Calculated properties

[DFT-PBEsol] Cr₂P₃W in P6̄m2, (112̄0)-oriented surface, 7.8-Å-thick slab (remark: doubtful): WF = 4.73 eV